Computed values

crystal & symmetry & system & theory & remark & result \\
\hline
interstitially incorporated Co in amorphous Y$_2$O$_3$ & - & q = +2, ensemble mean over amorphous models, lowest-energy site in each & r2SCAN & this method missed its lab check; a learned potential made the glass & separation of the cobalt atom from its closest neighbor 1.83 Å \\
an extra Co atom in amorphous MgAl2O4 & - & charge -1, mean over cells' lowest sites & r2SCAN & this method missed its lab check; a learned potential made the glass & separation of the cobalt atom from its closest neighbor 2.16 Å \\
germanium & Fd$\bar{3}$m & Co interstitial at the 90° Shockley partial dislocation, Burgers vector 1/6⟨112⟩, line along ⟨110⟩, glide plane (111), core structure: glide set, with the double-period reconstruction, one defect per 16.1 Å of line & r2SCAN & - & shortest interatomic distance from Co in the bulk crystal (charge state +1) 2.52 Å; Löwdin charge of Co in the bulk, charge state +1 0.80 e; local magnetic moment of Co in the bulk host, charge state +1 (Hirshfeld partitioning) 1.75 μB \\